First-principles data

Crystal  Space group  System  lab value  Method  Remark  Result
tetragonal Ca₄MgAg₅  P4/mmm  Hf on the Ca site (8-fold site), 1 in 16  -  vdW-DF2  -  N(E) within ~0.4 eV of E_F 0.609 states/eV per atom
Li2MnBr2Cl2  Pmm2  -  -  r2SCAN+SOC  -  net spin moment 0.71 μB/atom
trigonal Sr₆PdNi  P-31c  -  -  PBEsol  -  cell parameter a 7.246 Å; c lattice constant 14.05 Å
orthorhombic SrLaNiO₄  Cmcm  Zr on the La site, 1 in 4  -  HISS  -  N(E) within ~0.4 eV of E_F 0.000 states/eV per atom; total spin magnetic moment of the cell 5 μB; maximum site-projected spin moment 1.702 μB
monoclinic NbFeS₅  P2₁/m  sheet, 2 layers  -  rVV10  -  net spin moment 0.21 μB/atom
monoclinic Sr₂H₃B₅O₁₁  C2  neutral vacant B site (site 3 of 3), 42-atom cell  -  r²SCAN  -  total spin magnetic moment of the cell 1 μB; maximum site-projected spin moment 0.600 μB
MgYAu2  P63/mmc  Li substituting for Mg, 1 in 8  -  PBEsol  -  ΔE_sub 0.26 eV
Cu3PSSe3  Cm  Te substituting for Se (site 1 of 2), 1 in 12  -  M06-2X  -  calculated largest energy gap near the Fermi level 3.583 eV; calculated ε(lowest unoccupied) − ε(highest occupied) 3.583 eV
hexagonal elemental iron (11-20) surface  P6/mmm  9.5 Å film  Fe (δ, Im-3m): mean surface energy 2.08 J/m² (at the melting point)  r²SCAN  doubtful  surface energy σ 2.34 J/m²
CsCl-type VRu  -  Pb on the vanadium site, 1 in 16  -  HSE03  -  N(E) within ~0.4 eV of E_F 1.011 states/eV per atom
MgRh4NiIn2  P4/mmm  neutral Ni-on-Mg antisite, 32-atom cell, from the pure elements  -  PET-OMat-S (machine-learned potential)  -  defect formation enthalpy ΔH_f 1.81 eV
tetragonal ordered Ba₂.₅Ca₀.₅Mg₂ (110) surface  P4/mmm  12.2 Å film  -  HSE06  doubtful: it includes the strain energy of another functional's geometry  surface energy σ 0.39 J/m²
orthorhombic AgCoF₄ (010) surface  Cmmm  14.5 Å film  -  HSE06  not the ground state  net spin moment 0.67 μB/atom
monoclinic ZrPdGe (010) surface  P2₁/m  7.9 Å film  -  r2SCAN+SOC  -  N(E) within ~0.2 eV of E_F 0.551 states/eV per atom
SrPdF6  R-3  neutral Sr vacancy, 32-atom cell, from the pure elements  -  r2SCAN+D3(BJ)-ATM  doubtful: it includes the strain energy of another functional's geometry  defect formation enthalpy ΔH_f 13.90 eV
PdSe  P42/m  Zr substituting for Pd (site 2 of 3), 1 in 16  -  r²SCAN  -  cell parameter a 6.809 Å; c lattice constant 7.005 Å; average of the 4 shortest interatomic distances from the doping site 2.661 Å; ΔV/V (per-atom volumes) 1.232 %
orthorhombic Ag₂SiSeTe₂ (010) surface  Cmc2₁  3.7 Å film  -  HISS  -  calculated smallest valence-to-conduction band gap at the same k-point 2.794 eV
monoclinic La₃Y₅Ge₃Se₅  Cm  -  -  BEEF-vdW  -  N(E) within ~0.4 eV of E_F 0.315 states/eV per atom
Ti3VFe4  P4/mmm  Co substituting for Fe (8-fold site), 1 in 16  -  r²SCAN  doubtful  cell parameter a 2.980 Å; c lattice constant 11.96 Å; average of the 8 shortest interatomic distances from the doping site 2.588 Å; ΔV/V (per-atom volumes) -0.277 %
tetragonal MgYPd₅P₂  P4/mmm  Ni on the Pd site (14-fold site), 1 in 20  -  r2SCAN+rVV10  -  N(E) within ~0.4 eV of E_F 0.262 states/eV per atom
trigonal Ba₂Sr₇ (0001) surface  P-3m1  12.3 Å film  -  WC  doubtful  N(E) within ~0.2 eV of E_F 0.771 states/eV per atom
trigonal HfZrCTe  P-3m1  -  -  MACE-MPA-0 (machine-learned potential)  -  formation energy -0.93 eV per atom
tetragonal Fe₂IrAl₃ (110) surface  P4/mmm  8.2 Å film  -  PBEsol  -  surface energy σ 2.32 J/m²
HP-Bi2O3  P31c  Pd substituting for Bi (5-fold site), 12.5% Pd  -  r2SCAN+D3(BJ)-ATM  -  total spin magnetic moment of the cell 1 μB; maximum site-projected spin moment 0.507 μB
Pd  Fm-3m  (111) surface, 17.9 Å film  -  r²SCAN  -  N(E) within ~0.2 eV of E_F 2.175 states/eV per atom
rhombohedral arsenic(III) telluride  -  -  As2Te3 (C2/m): band gap 1.0 eV (298 K); As2Te3 (monoclinic, P21/c): hole mass 0.5 m_e (density-of-states)  HSE06+D3  -  calculated smallest valence-to-conduction band gap at the same k-point 0.423 eV; directionally averaged hole effective mass (harmonic mean) 0.150 m_0
rhombohedral NbPo₂H  R3m  sheet, 3 layers  -  MS-B86bl  -  calculated smallest valence-to-conduction band gap at the same k-point 1.278 eV
SrCu4As2  P42/mnm  Mg substituting for Cu, 1 in 16  -  LDA  -  N(E) within ~0.4 eV of E_F 0.254 states/eV per atom
monoclinic ordered Ca₂Co₂Si₀.₅Ge₀.₅N  C2/m  -  -  mBEEF  -  N(E) within ~0.4 eV of E_F 0.492 states/eV per atom
Sc3IrRhCu  C2/m  -  -  PBEsol  -  N(E) within ~0.4 eV of E_F 0.560 states/eV per atom; mixing enthalpy with respect to Cmmm Sc₃Ir₂Cu and Cmmm Sc₃Rh₂Cu -3.898 meV/atom
trigonal InAuNiSn  P3m1  neutral vacant Ni site (next to 2 Au and 6 Sn), 36-atom cell, from the pure elements  -  GAM  doubtful: it includes the strain energy of another functional's geometry  defect formation enthalpy ΔH_f 0.67 eV
tetragonal TaPd  P4/nmm  Au on the Pd site, 1 in 16  -  r²SCAN  -  N(E) within ~0.4 eV of E_F 0.592 states/eV per atom